Q: What does r2SCAN+rVV10 give for monoclinic Bi2GeS5 (P21/c, #14)?
A: The ΔHf is -0.41 eV per atom.